Computed values

DFT-PBEsol run on ordered In0.5Ga1.5NAs (Pm), neutral As self-interstitial (As(i)), supercell size: 32 atoms, reference: pure elements finished: formation energy = 1.41 eV
DFT-PBEsol run on La2Pt4Al3Si (P-4m2), neutral Pt self-interstitial (Pt(i)), supercell size: 30 atoms, reference: pure elements finished: formation energy = 0.73 eV
DFT-r2SCAN run on Ba2Ag4SbAs3 (P-4m2), neutral Ag vacancy (site 3 of 3), 30-atom cell, from the pure elements finished: formation energy = 0.29 eV
r2SCAN+D3(BJ) run on SrRh2Sn2 (P4/nmm), neutral Sr monovacancy (V(Sr)), supercell size: 30 atoms, reference: pure elements finished: formation energy = 3.81 eV